Computed values

With rev-vdW-DF2//r2SCAN+rVV10, we obtain for the reaction Mo(cht)(CO)3 → C10H7MoO3* + H* (by C-H scission; Mo(cht)(CO)3 = tricarbonyl(cycloheptatriene)molybdenum) at a full inhibitor layer of (dimethylamino)trimethylsilane (bound by SiMe3(NMe2) → SiC5H14N* + ½ H2; 2.0 per nm²), less one molecule per cell, on bare W(110) (1.48 nm² cell) (remark: not checked against measurements; other bonds change too) an E(adsorbed products) − E(separated reactants) of -5.44 eV.
With optB88-vdW//rev-vdW-DF2, we obtain for the dissociation of adsorbed SiCl into adsorbed Cl and Si on Mo(110) (remark: not checked against measurements) a surface reaction energy ΔE, each adsorbate in its own cell of -0.84 eV.
With optB88-vdW//rev-vdW-DF2, we obtain for the reaction Ru(CH2CHCHCH2)(PhEt)* + O* → Ru(cyclo[C(CH2CH2)CHCHCHCHCH])(CH2CHCHCH2)* + OH* on Ru(10-15) (PhEt: ethylbenzene) (remark: this method puts whole depositions too far uphill; a bond is so stretched that an adsorbate may be little more than its pieces) a surface reaction energy ΔE, each adsorbate in its own cell of -0.88 eV.
With rev-vdW-DF2, we obtain for the reaction SiCl3I* → SiCl2I* + Cl* on Si-terminated TaSi2(10-12) (remark: not checked against measurements) a surface reaction energy ΔE, each adsorbate in its own cell of -1.34 eV.
With optB88-vdW//rev-vdW-DF2, we obtain for the reaction C2* → 2 C* on Al-terminated θ-CuAl2(001) (remark: not checked against measurements) a surface reaction energy ΔE, each adsorbate in its own cell of 0.17 eV.
Calculations on the reaction Si-O + H2S → Si-SH + H-O of one molecule with one Si-O bond in vitreous SiO2 (one bond chosen as representative, 1.62 Å long, coordination 4 O at the attacked Si and 2 Si at the leaving O, angle at that O 142°) with rev-vdW-DF2 on r2SCAN+rVV10 geometries (remark: the same calculation in r2SCAN+rVV10 missed its lab check on reaction energies; a learned potential made the glass) yield an E(product) − E(empty glass) − E(free molecule) of 1.29 eV.
Calculations on the reaction Ir(C2H4)2(acac)* + O* → Ir(C2H4)2* + CH3C(O)2CHC(CH3)O* on Ir(211) (acac: acetylacetonate) with RPBE//rev-vdW-DF2 (remark: this method puts whole depositions too far uphill) yield a surface reaction energy ΔE, each adsorbate in its own cell of -1.11 eV.
Calculations on *CCCHCHCHCHCHO + *O → *CCCHCHCHCHCO + *OH on Cu(111) with r2SCAN+rVV10//rev-vdW-DF2 (remark: not checked against measurements) yield a surface reaction energy ΔE, each adsorbate in its own cell of 0.34 eV.
Calculations on the reaction MoH2Cp2* → MoH2(cyclo[CCHCHCHCH])(Cp)* + H* on Si-terminated tetragonal MoSi2(112) with RPBE//rev-vdW-DF2 (remark: this method puts whole depositions too far uphill) yield a surface reaction energy ΔE, each adsorbate in its own cell of -0.62 eV.
With optB88-vdW//rev-vdW-DF2, we obtain for hydrogenation of the surface acac ligand to Hacac* by NH3*, leaving NH2*, on Pt(111) (Hacac: acetylacetone (enol), acac: acetylacetonate) (remark: not checked against measurements) a surface reaction energy ΔE, each adsorbate in its own cell of 0.31 eV.
With RPBE//rev-vdW-DF2, we obtain for SiH2Cl2(ads) → SiH2Cl(ads) + Cl(ads) on Si-terminated PtSi(011) (axes b < a < c) (remark: not checked against measurements) a surface reaction energy ΔE, each adsorbate in its own cell of -1.34 eV.
With rev-vdW-DF2, we obtain for Cl atom transfer from adsorbed SiCl2CH2CHCH2 to the Si-terminated CoSi2(111) surface, leaving SiClCH2CHCH2* (remark: not checked against measurements) a surface reaction energy ΔE, each adsorbate in its own cell of 0.20 eV.
Calculations on the etch step (*Si)2(*SiH)SiH + F2(g) → (*Si)2SiHF + *SiHF (F2 breaking the Si-Si dimer bond; doped with P; P in place of a subsurface Si, two bonds from the site) on silicon (100)-(2×1) with a single hydrogen on each dimer atom (surface unit cell of 1.18 nm²) with rev-vdW-DF2//r2SCAN+rVV10 (remark: not checked against measurements) yield an energy of reaction, separated reactants to product of -7.33 eV.
Calculations on the surface dissociation step CH2N* + * → HCN* + H* on Ni/Si-terminated NiSi(111) with rev-vdW-DF2 (remark: not checked against measurements) yield a surface reaction energy ΔE, each adsorbate in its own cell of -0.06 eV.
Calculations on the elementary step cyclo[CCCH2CHCCHCHCH2]* + O* -> cyclo[CCCH2CHCCCHCH2]* + OH* on the Rh(211) surface with rev-vdW-DF2 (remark: not checked against measurements) yield a surface reaction energy ΔE, each adsorbate in its own cell of -0.44 eV.
Calculations on the elementary step SiFCH3* + * → CH3* + SiF* on Si-terminated NiSi2(111) with rev-vdW-DF2 (remark: not checked against measurements) yield a surface reaction energy ΔE, each adsorbate in its own cell of -0.11 eV.
With optB88-vdW//rev-vdW-DF2, we obtain for the reaction Rh(Me-amd)* → Rh* + Me-amd* on Si-terminated MnP-type RhSi(011) (axes b < a < c) (Me-amd: N,N'-dimethylacetamidinate) (remark: this method puts whole depositions too far uphill) a surface reaction energy ΔE, each adsorbate in its own cell of 0.27 eV.
With r2SCAN on r2SCAN+rVV10 geometries, we obtain for the reaction Si-C + H2 → Si-H + H-C of one molecule with one Si-C bond in organosilicate glass (SiCOH) with CH2 as a quarter of its bridges (modelled as Si32C16O48H32) (mean over 3 typical bonds) (remark: the same calculation in r2SCAN+rVV10 missed its lab check on reaction energies; the glass is a bond-switching model) an E(product) − E(empty glass) − E(free molecule) of 0.62 eV.
Calculations on the reaction [C2H3O2]* + Mo(cht)(CO)3 → [C2H3O2]Mo(cht)(CO)2* + CO (Mo(cht)(CO)3 = tricarbonyl(cycloheptatriene)molybdenum) at a full inhibitor layer of acetic acid (bound by AcOH + NH2* → C2H3O2* + NH3; 4.3 per nm²) on a-Si3N4 surface bearing 4.3 NH2 groups and 4.3 NH groups per nm² (1.16 nm² surface unit cell) with optB88-vdW//r2SCAN+rVV10 (remark: not checked against measurements; its edge-sharing tetrahedra may be unusually reactive; one patch of a glass that a learned potential made; the slab has a lower form) yield an E(adsorbed products) − E(separated reactants) of 0.37 eV and a reaction energy from the separated reactants to the separated products of 0.60 eV.
With RPBE//r2SCAN+rVV10, we obtain for the reaction H* + H* → H2(g) (recombinative desorption) at facing atoms of two dimer rows (Ge-H and Ge-H) on H/Si(001)-(2×1) (surface cell area 2.36 nm²) (remark: not checked against measurements) a reaction energy including product desorption of 1.47 eV.
Calculations on Si3H8(a) + F(a) → SiH3SiH2SiH2(a) + HF(a) on C54 TiSi2(111) (Si-terminated) with r2SCAN+rVV10//rev-vdW-DF2 (remark: not checked against measurements) yield a surface reaction energy ΔE, each adsorbate in its own cell of 0.79 eV.
With rev-vdW-DF2, we obtain for the elementary step cyclo[C(CCH3)CCHCHCH]* → cyclo[C(CCH2)CCHCHCH]* + H* on the Al/Ni-terminated NiAl(110) surface (remark: not checked against measurements) a surface reaction energy ΔE, each adsorbate in its own cell of 0.04 eV.
With r2SCAN+rVV10//rev-vdW-DF2, we obtain for formation of adsorbed HCl from CoCl* and H*, leaving Co*, on Al/Co-terminated CoAl(110) (remark: this method puts whole depositions too far uphill; the energy of spin polarization is rev-vdW-DF2's; the program warned about an electronic state; the slab's lower magnetic state isn't used) a surface reaction energy ΔE, each adsorbate in its own cell of 2.26 eV.
Calculations on the surface dissociation step PH3* + * → PH2* + H* on Co/Si-terminated CoSi(100) with rev-vdW-DF2 (remark: not checked against measurements) yield a surface reaction energy ΔE, each adsorbate in its own cell of 0.20 eV.